{"compound": "(010) Ga3BNAs3 surface", "space_group": "Cm", "system": "5.5 Å film", "method": "r²SCAN", "mean distance to the nearest neighbour [Å]": 2.008, "distance between the film's outermost nuclei [Å]": 4.592, "shortest distance between two atoms [Å]": 1.389}
{"compound": "V6AuSi", "space_group": "Pm-3", "system": "neutral gold on the vanadium site, 32-atom cell", "method": "r²SCAN", "remark": "doubtful", "density of states within about 0.4 eV of the Fermi level [states/eV per atom]": 1.009, "spin polarisation near the Fermi level [%]": -2.08, "net spin moment of the cell [μB]": 6.149, "largest spin moment on one atom [μB]": 0.803}
{"compound": "AgCu5", "space_group": "Cmmm", "system": "(100) surface, 10.9 Å film", "method": "BEEF-vdW", "density of states within about 0.2 eV of the Fermi level [states/eV per atom]": 0.288}
{"compound": "Ca2MgRh2", "space_group": "P4/mbm", "system": "(100) surface, 13.9 Å film", "method": "r²SCAN", "work function [eV]": 2.9}